Computed values

crystal, symmetry, system, method, result
Si₂CN₄, Aea2, "+1% uniaxial deformation along [010], cell otherwise fixed", GFN1-xTB (tight binding), strain energy 1.488 meV/atom; uniaxial stress σ (positive in tension) 3.328 GPa
RhHf₂, I4/mmm, -, PBEsol, mean atomic volume 18.2 Å³/atom